Simulation summary

Within r2SCAN, NbCo2B4 [Immm] is found to have a density of 7.19 g/cm³, an energy above competing phases of 10 meV/atom, a cohesive energy of 6.29 eV/atom and a states at Fermi level of 0.24 per eV per atom.
Ag₂GaGeLa [No. 129] was studied in r2SCAN, where its density equals 7.84 g/cm³, its energy above competing phases equals 54 meV/atom, its cohesive energy equals 3.74 eV/atom and its states at Fermi level equals 0.37 per eV per atom.
Ag₃O₁₂V₄ [No. 1] was studied in r2SCAN+U, where its density equals 4.91 g/cm³ and its energy above competing phases equals 27 meV/atom.
Within r2SCAN+rVV10, ClHoO₃Ti [No. 12] is found to have a density of 5.64 g/cm³ and an energy above competing phases of -20 meV/atom.
ZnGaPS [Pmm2] was studied in r2SCAN, where its density equals 4.10 g/cm³, its energy above competing phases equals 87 meV/atom and its cohesive energy equals 3.33 eV/atom.
Within r2SCAN+U, orthorhombic Mn₃O₈V₂ is found to have a density of 4.24 g/cm³ and an energy above competing phases of -18 meV/atom.
Within r2SCAN, Ti2MoCu [P4/mmm] is found to have a density of 7.03 g/cm³, an energy above competing phases of 8 meV/atom, a cohesive energy of 4.85 eV/atom and a states at Fermi level of 0.91 per eV per atom.
Al₂MgS₄ [No. 82] was studied in r2SCAN+rVV10, where its density equals 2.25 g/cm³, its energy above competing phases equals 22 meV/atom and its cohesive energy equals 4.48 eV/atom.